## (100)-oriented RbAgInCl₆ surface (C2), 10.4 Å film
HSE06 results
remark: doubtful: it includes the strain energy of another functional's geometry
γ_surf: 0.05 J m⁻²

## (001)-oriented Na₄UO₅ surface (I4/m), 4.6 Å film
r2SCAN+rVV10 results
γ_surf: 0.67 J m⁻²

## (112̄0)-oriented Ca₄N₂ClI surface (R3̄m), 3.7 Å film
LDA results
remark: doubtful: it includes the strain energy of another functional's geometry
γ_surf: 0.75 J m⁻²

## (110)-oriented ScAlN₂ surface (P4/nmm), 10.8 Å film
PBEsol results
γ_surf: 1.11 J m⁻²

## (010)-oriented VMo₃ surface (Immm), 6.5 Å film
HSE12s results
remark: doubtful: it includes the strain energy of another functional's geometry
γ_surf: 3.46 J m⁻²

## (101)-oriented InSb surface (P4₂/mnm), 12.0 Å film
PET-OMAD-S (machine-learned potential) results
γ_surf: 0.39 J m⁻²

## Ti4NbN4 (I4/m), (100) surface, 13.3 Å film
HSE06 results
remark: doubtful: it includes the strain energy of another functional's geometry
γ_surf: 2.38 J m⁻²

## Ti5Mn4Co (P4/mmm), (110) surface, 6.2 Å film
r2SCAN+rVV10 results
remark: doubtful: it includes the strain energy of another functional's geometry
γ_surf: 2.33 J m⁻²

## (110)-oriented InAlBi₂ surface (I4̄2d), 7.0 Å film
PBEsol results
γ_surf: 0.41 J m⁻²

## Zn2WMoN4 (P-6m2), (11-20) surface, 5.8 Å film
PET-OMat-S (machine-learned potential) results
γ_surf: 1.95 J m⁻²

## (010)-oriented Zr₂NiS₄ surface (Cm), 3.6 Å film
SG4 results
remark: doubtful: it includes the strain energy of another functional's geometry
γ_surf: 0.77 J m⁻²

## FeCo3Ge (Cmcm), (001) surface, 5.9 Å film
HSE06 results
remark: doubtful: it includes the strain energy of another functional's geometry
γ_surf: 1.87 J m⁻²

## (001)-oriented CuPtSb surface (Cmce), 9.7 Å film
PET-OMAD-S (machine-learned potential) results
γ_surf: 1.39 J m⁻²

## (100)-oriented HgZn₄Te₅ surface (Imm2), 4.3 Å film
PET-OMAD-S+D3(BJ) (machine-learned potential) results
γ_surf: 0.47 J m⁻²

## (101̄0)-oriented ScZnIn surface (P6̄2m), 19.7 Å film
SevenNet-l3i5 (machine-learned potential) results
γ_surf: 0.87 J m⁻²

## Y2InN (Cmcm), (001) surface, 7.2 Å film
TM results
remark: doubtful: it includes the strain energy of another functional's geometry
γ_surf: 1.20 J m⁻²

## (100)-oriented Au₃Ag₂In surface (Pmmn), 9.6 Å film
OFR2 results
remark: doubtful: it includes the strain energy of another functional's geometry
γ_surf: 0.84 J m⁻²

## (010)-oriented AuSbS₂ surface (P1̄), 11.6 Å film
HSE06 results
remark: doubtful: it includes the strain energy of another functional's geometry
γ_surf: 0.34 J m⁻²

## (112̄0)-oriented GaBN₂ surface (P3m1), 4.3 Å film
r²SCAN results
γ_surf: 1.15 J m⁻²

## (100)-oriented RbLi₂F₃ surface (I4/mmm), 7.7 Å film
PBEsol results
γ_surf: 0.41 J m⁻²

## (110)-oriented MgRuCoSi surface (F4̄3m), 8.2 Å film
PBEsol results
γ_surf: 1.92 J m⁻²

## (110)-oriented BaCaAu₂ surface (P4/mmm), 5.3 Å film
MACE-MPA-0 (machine-learned potential) results
γ_surf: 0.38 J m⁻²

## (010)-oriented Sc₂Ru₃Al surface (Cmmm), 19.7 Å film
optB88-vdW results
remark: doubtful: it includes the strain energy of another functional's geometry
γ_surf: 2.07 J m⁻²

## Ni2Sn (P63/mmc), (11-20) surface, 8.5 Å film
LDA results
remark: doubtful: it includes the strain energy of another functional's geometry
γ_surf: 1.56 J m⁻²